We ran vdW-DF-C09 on Mn3PdPt2 in P3m1 (spins alternating (11-20) planes) and found that its net moment is 0.00 μB/atom.

When Mg8SSe7 in P3m1 is calculated with DFT (PBEsol), the volume is 25.7 Å³/atom.